[DFT-r2SCAN] Ba2BiVN4 (P4mm) (remark: doubtful: it includes the strain energy of another functional's geometry): formation energy from the elements = -0.56 eV per atom
[DFT (LDA)] Sr4GeSeI2 (P2/m): volume = 33.7 A^3/atom
[DFT-PBEsol] NaCa2Ga4 (Immm): D(E) averaged from about 0.2 eV below to about 0.2 eV above E_F = 0.435 states/eV per atom
[DFT-r2SCAN] SnGeSi4N8 (Pm), +1% uniaxial strain along [100], other dimensions held: nearest-neighbor distance averaged over all atoms = 1.763 Å, shortest bond length from Sn to its first coordination sphere = 1.942 Å, first-shell Sn bond distance (max.) = 2.022 Å
[DFT-HSE06] IrI3 (R-3) (remark: doubtful: it includes the strain energy of another functional's geometry): formation energy from the elements = -0.40 eV per atom
[PET-OMat-S (machine-learned potential)] Hg2Pt2Ga (C2/c): incompressibility = 71 GPa
[DFT-PBEsol] As4GeS8 (F-43m), at 4.5 GPa: harmonic average of the effective mass of holes over crystal directions = 0.576 m0, median of the optical transition energies = 3.542 eV
[DFT-PBEsol] GdCuSTe (R-3m) (remark: doubtful): average electron effective mass = 7.46 m0